First-principles data

* interstitial La in amorphous SrTiO3, electron chemical potential at midgap: DD-PBE0 on r2SCAN geometries (remark: not checked against measurements; a learned potential made the glass) most stable charge state 3 e
* interstitial Ag in amorphous Zr2Al2O7, electron chemical potential at midgap: HSE06 on r2SCAN geometries (remark: not checked against measurements; a learned potential made the glass) most stable charge state 1 e
* an extra Zn atom in amorphous WO3, Fermi level at mid-gap: DD-PBE0 on r2SCAN geometries (remark: not checked against measurements; a learned potential made the glass) most stable charge state 2 e
* an extra Ir atom in amorphous ZrSiO4, Fermi level at mid-gap: r2SCAN meta-GGA (remark: not checked against measurements; a learned potential made the glass) most stable charge state 1 e
* interstitial Ni in amorphous Zr2Al2O7, electron chemical potential at midgap: DD-PBE0 on r2SCAN geometries (remark: not checked against measurements; a learned potential made the glass) most stable charge state 2 e
* carborundum (SiC) in P63mc, #186, Nb on Si's site at the Si core of the Frank partial of vacancy type, polytype 4H, Burgers vector b = 1/4[0001], line sense ⟨11-20⟩, fault lying in (0001), best core structure located, defects 12.3 Å apart along the core: HSE06 on r2SCAN geometries (remark: not checked against measurements) thermodynamically stable defect charge state at the core, midgap Fermi level 1 e, thermodynamically stable defect charge state in bulk, midgap Fermi level 1 e, ε(+1/0) − E_VBM,bulk at the core 1.59 eV, ε(0/-1) − E_VBM,bulk at the core 2.22 eV, charge transition level ε(+1/0) in the bulk, relative to the VBM 2.09 eV, charge transition level ε(0/-1) in the bulk, relative to the VBM 2.82 eV
* one extra Ni atom in a BPSG network with three B and two P to every 14 Si, electron chemical potential at midgap: r2SCAN meta-GGA (remark: not checked against measurements; the glass is a bond-switching model) most stable charge state 1 e
* Co_i in a-SiCN:H ([H] = 21 at.%), electron chemical potential at midgap: r2SCAN meta-GGA (remark: not checked against measurements; the glass is a bond-switching model; the guest binds to a flaw of the glass in some cells) most stable charge state 0.00 e
* an extra Au atom in organosilicate glass (SiCOH) with CH2 as a quarter of its bridges, Fermi level at mid-gap: r2SCAN+rVV10 on r2SCAN geometries (remark: not checked against measurements; the glass is a bond-switching model; no lower charge was tried) most stable charge state -1 e
* interstitial Co in amorphous AlN, electron chemical potential at midgap: DD-PBE0 on r2SCAN geometries (remark: not checked against measurements; a learned potential made the glass) most stable charge state 1 e